Formula  Symmetry  Method  Calculated direct gap E_g^dir [eV]
LiCuO2  C2/m  DFT-r2SCAN  1.13
InSnBr3  Cmcm  DFT-HSE06  2.36